formula; symmetry; system; theory; remark; result
p(2×2)-reconstructed Ge(100) slab (initially adsorbate-free, tilted dimers) with F added at a surface density of 1.6 nm⁻²; -; recoil ejection of GeF from the surface, kick along the outward normal to the group GeF as a whole, which has 3 Ge-Ge bonds to the surface and whose Ge lies 1.68 Å below the highest atom, 1.28 nm² cell at 0 K; HSE06 on r²SCAN geometries; the same calculation in r2SCAN missed its lab check on differences between elements' cohesive energies; energy to remove a neutral GeF fragment to infinity without any relaxation 4.70 eV
amorphous In-Ga-Zn oxide (In:Ga:Zn = 1:4:1); -; O atom (bonded to 2 In and 2 Ga at 1.82 to 2.22 Å), defect-free, quenched sample 3; HSE06 on r²SCAN geometries; "such values missed their lab check; a learned potential made the glass"; NQCC C_Q for ¹⁷O -2.27 MHz
monoclinic ZrO2; P21/c; Ga on Zr's site next to Nb on Zr's site, charge -1, spin 1/2, about C1 symmetry, nucleus: Nb with 7 O at 1.99 to 2.28 Å, part of the defect and with the most spin; HSE06; "transition-metal guests' couplings missed their lab check; the orbital term is left out, and may be large"; axial part (A∥ − A_iso)/2 of the niobium-93 hyperfine tensor 108 MHz
HCl attack on an InCl₂(H₂O)-OIn(OH)₂(H₂O) cluster representing In₂O₃ with In–O bond rupture in aqueous medium; -; 3 further explicit waters, etchant at 1 mol/L, its parts already together, an alternative to the lowest path found, a path on which the metal first binds the new group; PBE0-D3(BJ)/SMD//B3LYP-D4; "this method missed its lab check; the metal has fewer neighbors than in many solids, so may react far more easily than its film; the metal may hold too few waters; ωB97M-V's barriers on metals are below measured ones; forms with a further bridge, which can be much lower, were left out"; ΔG‡(25 °C, largest rise from reactants or any earlier minimum) 35.2 kJ mol⁻¹